Q: What does r2SCAN+U give for monoclinic Co1 O3 Zn1 (space group C2/c)?
A: The avg. Bader charge (Zn) is 1.36 e, the avg. Bader charge (Co) is 1.68 e and the avg. Bader charge (O) is -1.02 e.

Task: estimate the r²SCAN result for orthorhombic Au2 Ca2 Ga1 (space group Immm).
Answer: avg. Bader charge (Ca) 1.40 e, avg. Bader charge (Au) -1.27 e and avg. Bader charge (Ga) -0.27 e

Q: What does r²SCAN give for FrRb5Zn2O5 (space group Cm)?
A: The avg. Bader charge (Fr) is 0.78 e, the avg. Bader charge (Rb) is 0.80 e, the avg. Bader charge (Zn) is 1.06 e and the avg. Bader charge (O) is -1.38 e.

Task: estimate the r²SCAN result for cubic Al2 B1 Rh6 (space group Fm-3m).
Answer: avg. Bader charge (Rh) -0.67 e, avg. Bader charge (Al) 1.86 e and avg. Bader charge (B) 0.29 e

Q: What does r2SCAN+rVV10 give for monoclinic Ge2 Pa1 Rb3 Te6 (space group C2/m)?
A: The avg. Bader charge (Rb) is 0.77 e, the avg. Bader charge (Pa) is 1.90 e, the avg. Bader charge (Ge) is 0.55 e and the avg. Bader charge (Te) is -0.88 e.

Task: estimate the r²SCAN result for CaLa3Zn4 (space group P4/mmm).
Answer: avg. Bader charge (Ca) 1.30 e, avg. Bader charge (La) 1.13 e and avg. Bader charge (Zn) -1.17 e

Q: What does r²SCAN give for monoclinic Ir1 Si1 Y1 (space group P21/c)?
A: The avg. Bader charge (Y) is 1.76 e, the avg. Bader charge (Ir) is -2.11 e and the avg. Bader charge (Si) is 0.35 e.

Q: What does r²SCAN give for tetragonal Al3 Co2 Mn1 (space group P4/mmm)?
A: The avg. Bader charge (Mn) is -0.75 e, the avg. Bader charge (Co) is -2.15 e and the avg. Bader charge (Al) is 1.69 e.

Q: What does r2SCAN+rVV10 give for monoclinic Hf1 Ta1 Te4 (space group C2/m)?
A: The avg. Bader charge (Hf) is 1.72 e, the avg. Bader charge (Ta) is 1.38 e and the avg. Bader charge (Te) is -0.78 e.

Task: estimate the r2SCAN+U result for triclinic Co2 O5 Sr2 (space group P1).
Answer: avg. Bader charge (Sr) 1.61 e, avg. Bader charge (Co) 1.58 e and avg. Bader charge (O) -1.27 e

Q: What does r2SCAN+rVV10 give for LiHgO (space group C2/m)?
A: The avg. Bader charge (Li) is 0.89 e, the avg. Bader charge (Hg) is 0.42 e and the avg. Bader charge (O) is -1.30 e.

Q: What does r2SCAN+rVV10 give for tetragonal Br1 Ce1 N1 (space group P4/nmm)?
A: The avg. Bader charge (Ce) is 2.07 e, the avg. Bader charge (N) is -1.39 e and the avg. Bader charge (Br) is -0.68 e.

Q: What does r2SCAN+rVV10 give for Ba7Br2Cl12 (space group P-6)?
A: The avg. Bader charge (Ba) is 1.61 e, the avg. Bader charge (Br) is -0.82 e and the avg. Bader charge (Cl) is -0.80 e.

Q: What does r²SCAN give for tetragonal Cu1 Mg3 Y1 (space group I4mm)?
A: The avg. Bader charge (Y) is 1.51 e, the avg. Bader charge (Mg) is 0.55 e and the avg. Bader charge (Cu) is -3.16 e.

Task: estimate the r²SCAN result for tetragonal Al2 Sc1 Y1 (space group P4/mmm).
Answer: avg. Bader charge (Y) 1.29 e, avg. Bader charge (Sc) 1.31 e and avg. Bader charge (Al) -1.30 e

Q: What does r2SCAN+U give for tetragonal Co2 Ge4 O12 Zr1 (space group P4/nbm)?
A: The avg. Bader charge (Co) is 1.46 e, the avg. Bader charge (Zr) is 2.76 e, the avg. Bader charge (Ge) is 2.50 e and the avg. Bader charge (O) is -1.31 e.